First-principles data

crystal; symmetry; theory; remark; result
RuBaAs2; R-3m, No. 166; SevenNet-0 (machine-learned potential); doubtful: it relaxed to a cell whose proportions differ from the given one's by over 8%; "elastic tensor component C11 102.6 GPa; elastic tensor component C12 116.6 GPa; elastic tensor component C13 56.10 GPa; elastic tensor component C33 88.16 GPa; elastic tensor component C44 13.25 GPa"
KClF6; R-3, No. 148; PBEsol; doubtful: two programs disagree under PBEsol; "elastic tensor component C11 19.26 GPa; elastic tensor component C12 8.09 GPa"
Zn4PdPt2; I4/mmm, No. 139; HSE06; doubtful: the cell is unstable against strain in DFT; "elastic tensor component C11 149.5 GPa; elastic tensor component C12 162.4 GPa; elastic tensor component C13 101.0 GPa; elastic tensor component C33 248.9 GPa; elastic tensor component C44 78.25 GPa"
VWN; P3m1, No. 156; MACE-MPA-0 (machine-learned potential); -; "elastic tensor component C11 254.3 GPa; elastic tensor component C12 131.1 GPa; elastic tensor component C13 172.7 GPa; elastic tensor component C33 261.4 GPa; elastic tensor component C44 -3.53 GPa"
PtLaGe2As; I4mm, No. 107; SevenNet-l3i5 (machine-learned potential); doubtful: it relaxed to a cell whose proportions differ from the given one's by over 8%; "elastic tensor component C11 116.7 GPa; elastic tensor component C12 90.86 GPa; elastic tensor component C13 68.20 GPa; elastic tensor component C33 75.75 GPa; elastic tensor component C44 -20.22 GPa"
Al2AgLi; P4/mmm, No. 123; PBEsol; doubtful: the cell is unstable against strain in DFT; "elastic tensor component C11 59.47 GPa; elastic tensor component C12 86.60 GPa; elastic tensor component C13 57.41 GPa; elastic tensor component C33 92.81 GPa; elastic tensor component C44 46.21 GPa"
KBrF2; P6_3/mmc, No. 194; PET-MAD-S 1.6 (machine-learned potential); -; "elastic tensor component C11 31.88 GPa; elastic tensor component C12 13.18 GPa; elastic tensor component C13 16.26 GPa; elastic tensor component C33 30.85 GPa; elastic tensor component C44 -3.43 GPa"
ordered Zr0.5Ti0.5V2; F-43m, No. 216; PET-OMat-S (machine-learned potential); -; "elastic tensor component C11 104.0 GPa; elastic tensor component C12 125.9 GPa; elastic tensor component C44 3.25 GPa"
T-NbYO4; -; PBEsol; doubtful: the cell is unstable against strain in DFT; "elastic tensor component C11 255.4 GPa; elastic tensor component C12 130.6 GPa; elastic tensor component C13 68.18 GPa; elastic tensor component C33 214.7 GPa; elastic tensor component C44 34.34 GPa"
YLiOSe; R3m, No. 160; PBEsol; doubtful: the cell is unstable against strain in DFT; "elastic tensor component C11 132.5 GPa; elastic tensor component C12 62.21 GPa; elastic tensor component C13 24.49 GPa; elastic tensor component C33 43.32 GPa; elastic tensor component C44 7.79 GPa"
LiNa2AsSe4; I-4, No. 82; PET-OMat-S (machine-learned potential); doubtful: the cell is unstable against strain in DFT; "elastic tensor component C11 39.43 GPa; elastic tensor component C12 14.62 GPa; elastic tensor component C13 17.87 GPa; elastic tensor component C33 20.94 GPa; elastic tensor component C44 10.39 GPa"
ordered Ga2.5In1.5N3As; P3m1, No. 156; MACE-MPA-0 (machine-learned potential); -; "elastic tensor component C11 112.9 GPa; elastic tensor component C12 43.62 GPa; elastic tensor component C13 18.54 GPa; elastic tensor component C33 91.75 GPa; elastic tensor component C44 -14.45 GPa"
NbRuAl; P-6m2; PET-OMAD-S (machine-learned potential); -; "elastic tensor component C11 285.5 GPa; elastic tensor component C12 196.5 GPa; elastic tensor component C13 115.0 GPa; elastic tensor component C33 291.4 GPa; elastic tensor component C44 -3.19 GPa"
ZnLiCsO2; I-4m2, No. 119; PET-OMAD-S (machine-learned potential); -; "elastic tensor component C11 142.2 GPa; elastic tensor component C12 28.05 GPa; elastic tensor component C13 29.02 GPa; elastic tensor component C33 83.12 GPa; elastic tensor component C44 -13.85 GPa"
CuAgIrTi; F-43m, No. 216; PBEsol; doubtful: the cell is unstable against strain in DFT; "elastic tensor component C11 167.9 GPa; elastic tensor component C12 205.9 GPa; elastic tensor component C44 86.64 GPa"
InAgCa2; P4/mmm, No. 123; PET-OMat-S (machine-learned potential); -; "elastic tensor component C11 69.63 GPa; elastic tensor component C12 11.20 GPa; elastic tensor component C13 23.45 GPa; elastic tensor component C33 58.62 GPa; elastic tensor component C44 25.61 GPa"